| crystal | symmetry | system | functional | remark | lattice thermal conductivity at 300 K (free paths limited by boundaries to 20 nm) [W/(m K)] | lattice thermal conductivity at 300 K (free paths limited by boundaries to 100 nm) [W/(m K)] | lattice thermal conductivity at 300 K (free paths limited by boundaries to 1000 nm) [W/(m K)] |
|---|---|---|---|---|---|---|---|
| ZnInGaO4 | No. 160 | Be at the Ga position, ordered model, charge -1, no free-carrier scattering, 1e20 defects/cm³, averaged over directions | PBEsol (partly with r2SCAN force constants) + T-matrix and Boltzmann transport | the same calculation in r2SCAN missed its lab check on dopants that give free carriers; the defect's scattering is probably a little low; the real, disordered material conducts heat much less well | 4.68 | 8.01 | 13.7 |